* C4Cl3CoO4Si in R3, -1.5% uniaxial strain along [11-20]: r²SCAN+rVV10 cell volume per atom 18 Å³ per atom